crystal & symmetry & system & functional & remark & net spin magnetization integrated over the cell [μB] & maximum atom-resolved spin moment [μB] \\
\hline
phenacite-type Ge$_3$N$_4$ & - & neutral V$_{\mathrm{Ge}}$ defect, 28 atoms per supercell & optB86b-vdW & - & 4 & 0.642 \\
HgZnTe2 & R3m & neutral Zn vacancy, under +2.4% of biaxial strain in the (0001) plane ({111} on the underlying cubic axes), 28-atom cell & HSE06 & - & 2 & 0.132 \\
Li$_4$SSe & R$\bar{3}$m, no. 166 & N$_{\mathrm{S}}$ defect, substituted fraction x = 1/4 & r²SCAN & - & 1 & 0.280 \\
TaNbP2 & Imm2 & neutral P vacancy (next to 4 Nb and 2 Ta), 36-atom cell & PBE & doubtful & 0.191 & 0.016 \\
GaAlN$_2$ & P3m1, no. 156 & Fe$_{\mathrm{Ga}}$ defect (site 1 of 2), substituted fraction x = 1/8 & PBE & - & 5 & 3.443 \\
GeSi5N8 & I-4 & neutral Si vacancy (site 2 of 2), 28-atom cell & PBEsol & - & 4 & 0.426 \\
β-Si$_3$N$_4$ & - & neutral N$_{\mathrm{i}}$ defect, 28 atoms per supercell & PBEsol & - & 1 & 0.462 \\
rock-salt AlN & - & C$_{\mathrm{N}}$ defect, substituted fraction x = 1/27 & LDA & doubtful: the moment doesn't fit the electron count, so bands are partly filled on this k-mesh & 0.778 & 0.150 \\
MgInAlO4 & Imma & Zn substituting for Al, 1 in 4 & SCAN & - & 1 & 0.128 \\
SnGeSiN$_4$ & P2$_1$/m, no. 11 & neutral V$_{\mathrm{Ge}}$ defect, 28 atoms per supercell & LDA & doubtful: the moment doesn't fit the electron count, so bands are partly filled on this k-mesh & 2.337 & 0.426 \\
Ga$_3$AlN$_4$ & Pm, no. 6 & C$_{\mathrm{N}}$ defect (site 1 of 4), 12.5% C-doped & PBE & doubtful: the moment doesn't fit the electron count, so bands are partly filled on this k-mesh & 0.566 & 0.152 \\
TiO$_2$-II & Pbcn, no. 60 & Nb$_{\mathrm{Ti}}$ defect, 25% Nb-doped & r²SCAN & - & 1 & 0.270 \\